| compound | space group | case | functional | remark | ⁹¹Zr dipolar hyperfine term T (A∥ = a_iso + 2T) [MHz] |
|---|---|---|---|---|---|
| monoclinic ZrO2 | P21/c | F on O's site next to a vacancy of O, charge 0, spin 1/2, on the O site with 4 Zr at a mean 2.21 Å and the O site with 3 Zr at a mean 2.09 Å, about C1 symmetry, nucleus: Zr with 7 O at 2.04 to 2.29 Å, 5.81 Å from the atom with the most spin | r2SCAN on HSE06 geometries | hardly checked against measurements for such a metal; the orbital term is left out, and may be large; the isotropic part lacks core polarization; in a test radical the isotropic part was over 25% off the all-electron value | 0.53 |
| HfZrO4 | Pc | vacancy of O next to a vacancy of O, polar orthorhombic phase, Hf and Zr in alternate (001) planes, charge -1, spin 1/2, on the O site with 2 Hf and 2 Zr at a mean 2.19 Å and the O site with 2 Hf and 2 Zr at a mean 2.19 Å, about C1 symmetry, nucleus: Zr with 6 O at 2.07 to 2.24 Å, 3.4 Å from the atom with the most spin | PBEsol on HSE06 geometries | hardly checked against measurements for such a metal; this charge is never the stable one; the orbital term is left out, and may be large; the isotropic part lacks core polarization | -2.36 |